DFT results

V₂Rh₅Ge (vanadium rhodium germanide) [Cmmm] by r²SCAN => mass per unit volume 10.48 g/cm3, formation energy with respect to competing phases -3 meV/atom, cohesive energy per atom 5.54 eV/atom, DOS at the Fermi level 0.78 per eV per atom
scheelite-type YVO₄, Si interstitial by r²SCAN => partial atomic volume of a single added Si atom 8.7 Å3, change in total magnetization of the cell upon insertion of one Si atom 2 Bohr magnetons
YCrSbO₆ [P3̄1c] by r2SCAN+U => Gibbs free energy of OH adsorption 1.02 eV, OER overpotential 0.88 V, ΔG_O* − ΔG_OH* 1.11 eV, absolute deviation of the OH* → O* reaction free energy from 1.6 eV 0.49 eV
Al₂BiP (aluminum bismuth phosphide) [I4̄2d], Na interstitial by a hydrogen-like model (on r2SCAN+rVV10's band mass) (remark: a hydrogen-like estimate) => depth of the donor charge transition level from the CBM 0.03 eV, deepest defect transition level, from the nearer of the VBM and CBM 0.03 eV
Mg7PtMo16O32 [Fmm2] by r2SCAN+U => magnetization M 0.00 μB per atom
Ca₁₂AgV₇O₃₂ (calcium silver vanadium oxide) [P1] by r²SCAN => magnetization M 0.00 μB per atom
Te₂SO₇ [Pmn2₁] by HSE => calculated smallest valence-to-conduction band separation at the same k-point 5.01 eV
Mo3Te4 [R-3], (10-11) surface by RPBE (remark: relaxed again to a volume 8% larger than its try's) => RPBE-calculated adsorption energy E_ads for CO -1.33 eV, RPBE-calculated adsorption energy E_ads for COOH -0.01 eV, CO adsorption energy minus COOH adsorption energy using the RPBE functional -1.32 eV